{"compound": "SnS2 bilayer with antiparallel layers shifting laterally from AbC AcB to AbC BaC stacking order", "system": "biaxial strain of +4%, stacking sequence read from the bottom up, capital letters denote anions", "method": "HSE06-D3(BJ) on r2SCAN+rVV10 geometries", "remark": "not checked against measurements", "change in the potential step ΔV = V(vacuum above) − V(vacuum below) [mV]": -26.4, "switchable vertical polarization in 2D (half the absolute difference in areal dipole density between the two states) [pC/m]": 0.117}
{"compound": "gaseous GeF4(OMe2)", "system": "name: (dimethyl ether)tetrafluorogermanium", "method": "ωB97M-V//ωB97X-D3(BJ)", "Ge-centred 4s character of the orbital holding the additional electron in the fragmented anion [%]": 38, "F-centred 2p character of the orbital holding the additional electron in the fragmented anion [%]": 35, "Ge-centred 4p character of the orbital holding the additional electron in the fragmented anion [%]": 20, "contribution from outside the free atoms' occupied shells to the added electron's orbital in the fragmented anion [%]": 5, "r_rms of the excess-electron orbital (fragmented anion) [Å]": 1.7}
{"compound": "gaseous RuF5", "system": "name: ruthenium pentafluoride", "method": "CCSD(T)//ωB97X-D3(BJ)", "remark": "not checked against measurements; a large triples correction", "ionization energy without geometry relaxation [eV]": 12.76, "IE_ad [eV]": 12.22}
{"compound": "boron carbide", "space_group": "#8", "system": "point defect O_C, substitutional 2a site bonded to 4 B, mean bond length at the site 1.56 Å, atoms exchanged with the pure elemental phases", "method": "hybrid DFT (HSE06)", "remark": "not checked against measurements", "defect formation energy E^f for a mid-gap Fermi level [eV]": -1.52, "defect charge state q (E_F at midgap) [e]": 0.00, "defect formation energy at the valence band maximum (q = +2) [eV]": -2.33, "defect formation energy at the valence band maximum (q = 0) [eV]": -1.52}
{"compound": "gas-phase reaction Li(thd) → Li + thd", "system": "thd: 2,2,6,6-tetramethyl-3,5-heptanedionato", "method": "a collision-limit estimate on PBE0-D3(BJ)", "remark": "not checked against measurements", "upper bound on log10(k∞/s⁻¹) at 200 °C": -34.0, "upper bound on log10(k∞/s⁻¹) at 300 °C": -24.9, "upper bound on log10(k∞/s⁻¹) at 400 °C": -18.5}
{"compound": "methylated amorphous SiO2 (a model of SiOCH), with 2.8 Si-CH3 and 1.4 OH per nm²", "system": "reaction O-H* + SiMe3(NMe2) → O-SiMe3* + HNMe2 (SiMe3(NMe2) = (dimethylamino)trimethylsilane), 1.45 nm² cell, gas at 10 Pa", "method": "transition-state theory on optB88-vdW//r2SCAN+rVV10", "remark": "not checked against measurements; one patch of a glass that a learned potential made; the slab may have a lower form", "Arrhenius activation energy for desorption of the gaseous product at 250 °C [eV]": 0.46, "log10(k_des/s⁻¹) of the gaseous product at 250 °C": 11.3}
{"compound": "scission of CH3C(CH2)NH2* into CH2C(CH2)NH2* and H* on the (100) face of the δ phase of Ni2Si terminated by Ni (axes b < a < c)", "method": "rev-vdW-DF2", "d(C–H) at the transition state for the bond being cleaved [Å]": 1.56, "magnitude of the TS imaginary frequency with the slab atoms held fixed [cm⁻¹]": 962, "net charge on the adsorbate at the saddle point (Bader partitioning) [e]": -0.01, "ΔZPE‡ (forward) [eV]": -0.17}
{"compound": "cubic diamond (carbon)", "system": "point defect Mg_C, charge -1, spin 1/2, about C3v symmetry, nucleus: C with 4 C at 1.52 to 1.54 Å, 3.68 Å from the atom with the most spin, mean of 3 alike", "method": "r2SCAN on HSE06 geometries", "remark": "in a test radical the isotropic part was over 25% off the all-electron value", "isotropic ¹³C hyperfine coupling constant [MHz]": 7.84, "¹³C anisotropic hyperfine parameter b (A∥ = a + 2b) [MHz]": 1.63}
{"compound": "amorphous In-Ga oxide (In:Ga = 2:1)", "system": "O atom (bonded to 4 In; 3.70 Å from the defect) at an O vacancy (charge +2; the missing O was bonded to 3 In and 1 Ga; nearest metals Ga at 2.1 Å, In at 2.4 Å, In at 2.6 Å, Ga at 3.2 Å and In at 3.3 Å)", "method": "LAK on r2SCAN geometries", "remark": "such values missed their lab check; a learned potential made the glass", "C_Q(¹⁷O) [MHz]": 2.68}
{"compound": "NiSi", "space_group": "Pnma", "system": "dissolved Sn, rich limits set by the pure elements or spontaneous vacancies, ignoring other compounds", "method": "PBEsol on r2SCAN geometries", "remark": "not checked against measurements", "activation energy for interstitial diffusion at equilibrium under Ni-rich conditions, referenced to the most stable site [eV]": 5.60, "activation energy for interstitial diffusion at equilibrium under Si-rich conditions, referenced to the most stable site [eV]": 4.42}
{"compound": "gas-phase reaction Sn(NHMe)4 → SnH(NHMe)3 + HN=CH2", "method": "PBE0-D3(BJ)", "remark": "not checked against measurements", "one-step enthalpic barrier at 298 K [kJ/mol]": 224.4, "ΔS‡ (298 K, 1 bar), one step [J/(mol K)]": -8}
{"compound": "gaseous GeEtCl3", "system": "name: trichloro(ethyl)germane", "method": "ωB97M-V//ωB97X-D3(BJ)", "Cl 3p AO contribution to the ionized MO (vertical ionization) [%]": 48, "C 2p AO contribution to the ionized MO (vertical ionization) [%]": 36, "H 1s AO contribution to the ionized MO (vertical ionization) [%]": 8, "RMS radius of the orbital vacated by vertical ionization [Å]": 2.3}